{"compound": "tetragonal Ba4SiAs4", "space_group": "P42/nmc, #137", "method": "r2SCAN+rVV10 shifted to the HSE06 gap", "static refractive index n(0)": 2.97, "high-frequency dielectric constant ε_∞": 8.82, "index of refraction at 589 nm": 3.33, "Δn (long-wavelength limit)": 0.057, "birefringence at a wavelength of 589 nm": 0.344, "direct-transition absorption onset at α = 1 × 10⁴ cm⁻¹ [eV]": 1.35}
{"compound": "Y2Be2GeO7", "space_group": "P-421m", "method": "r2SCAN shifted to the HSE06 gap", "static refractive index n(0)": 1.83, "high-frequency dielectric constant ε_∞": 3.34, "index of refraction at 589 nm": 1.85, "Δn (long-wavelength limit)": 0.029, "birefringence at a wavelength of 589 nm": 0.031, "ν_d": 57}
{"compound": "monoclinic CsTl2In3Br6", "space_group": "C2/m, #12", "method": "r2SCAN+rVV10 shifted to the HSE06 gap", "static refractive index n(0)": 2.34, "high-frequency dielectric constant ε_∞": 5.47, "index of refraction at 589 nm": 2.54, "Δn (long-wavelength limit)": 0.068, "birefringence at a wavelength of 589 nm": 0.101, "direct-transition absorption onset at α = 1 × 10⁴ cm⁻¹ [eV]": 2.60}
{"compound": "tetragonal TlAgFeBr4", "space_group": "I-4, #82", "method": "r2SCAN+U+rVV10 shifted to the HSE06 gap", "static refractive index n(0)": 1.92, "high-frequency dielectric constant ε_∞": 3.70, "index of refraction at 589 nm": 1.98, "Δn (long-wavelength limit)": 0.137, "birefringence at a wavelength of 589 nm": 0.155, "ν_d": 22}
{"compound": "trigonal PaPuVO6", "space_group": "P-31c, #163", "method": "r2SCAN shifted to the HSE06 gap", "static refractive index n(0)": 2.71, "high-frequency dielectric constant ε_∞": 7.35, "index of refraction at 589 nm": 2.91, "Δn (long-wavelength limit)": 0.057, "birefringence at a wavelength of 589 nm": 0.888, "direct-transition absorption onset at α = 1 × 10⁴ cm⁻¹ [eV]": 1.43}
{"compound": "triclinic C9H13Ga", "space_group": "P-1, #2", "method": "r2SCAN+rVV10 shifted to the HSE06 gap", "static refractive index n(0)": 1.75, "high-frequency dielectric constant ε_∞": 3.08, "index of refraction at 589 nm": 1.80, "Δn (long-wavelength limit)": 0.233, "birefringence at a wavelength of 589 nm": 0.265, "ν_d": 24}
{"compound": "trigonal Ti2V4O9", "space_group": "P-3c1, #165", "method": "r2SCAN+U shifted to the HSE06 gap", "static refractive index n(0)": 2.83, "high-frequency dielectric constant ε_∞": 8.00, "Δn (long-wavelength limit)": 0.529, "birefringence at a wavelength of 589 nm": 1.797, "direct-transition absorption onset at α = 1 × 10⁴ cm⁻¹ [eV]": 1.64, "computed blueshift of the absorption onset from the bandgap [eV]": 0.01}
{"compound": "orthorhombic antiperovskite Ba3GeO", "method": "r2SCAN+rVV10 shifted to the HSE06 gap", "static refractive index n(0)": 3.73, "high-frequency dielectric constant ε_∞": 13.9, "index of refraction at 589 nm": 3.17, "Δn (long-wavelength limit)": 0.024, "birefringence at a wavelength of 589 nm": 0.092, "direct-transition absorption onset at α = 1 × 10⁴ cm⁻¹ [eV]": 0.65}